Computed values

Crystal  Case  Theory  Distance from the Ga solute to the nearest Mo atom [Å]  Bader partial charge of the Ga impurity atom [e]  Voronoi volume of the Ga solute [Å3]
Ga at the Σ5 (310)[001] symmetric tilt grain boundary in bcc Mo  most stable site, one solute atom per 0.78 nm²  DFT (r2SCAN)  2.57  -0.30  16.4